Crystal & Space group & Case & Theory & Result \\
\hline
Ga3BP4 & Amm2, #38 & - & DFT-PBEsol & formation energy per atom -0.17 eV/atom \\
YInV2O8 & I-4m2, #119 & - & r2SCAN+D3(BJ)-ATM & formation energy per atom -2.76 eV/atom \\
MnFeCo2 & P4/mmm, #123 & Ru atom occupying a Fe lattice site (RuFe), 1 out of 8 & DFT-r2SCAN & energy of substitution 0.53 eV \\
FePt3Cu2 & Cmmm, #65 & - & DFT-r2SCAN & longitudinal sound speed in the polycrystalline material 4.493 km s⁻¹; polycrystalline shear wave velocity 2.186 km s⁻¹; Debye temperature ΘD from the average sound velocity 306.0 K \\